Computed values

tetragonal Ag2MgY2 [P4/mbm, #127] was studied in r²SCAN, where its reflectance at 450 nm equals 54 %, its reflectance at 550 nm equals 54 %, its reflectance at 633 nm equals 58 % and its reflectance at 650 nm equals 58 %.
Within r²SCAN, tetragonal GaAu6Cu2 [P42/mnm, #136] is found to have a reflectance at 450 nm of 51 %, a reflectance at 550 nm of 61 %, a reflectance at 633 nm of 81 % and a reflectance at 650 nm of 83 %.